Simulation summary

With HSE, we obtain for Al substituting for Te (3-fold site) in β-As2Te3 [R-3m] (1 in 21) a computed width of the largest electronic gap close to E_F of 0.556 eV and a computed energy separation between the highest filled and lowest empty states of 0.000 eV. Experimentally, undoped As2Te3 (amorphous) has an optical gap of 0.83 eV (300 K, liquid quenched).

With r²SCAN0, we obtain for Sn substituting for V in BaMgAg2V2O8 [P-3] (1 in 6) a computed width of the largest electronic gap close to E_F of 2.807 eV, a computed energy separation between the highest filled and lowest empty states of 2.118 eV, a net spin magnetisation per cell of 1 μ_B and a maximum spin magnetic moment on a single atom of 0.457 μ_B.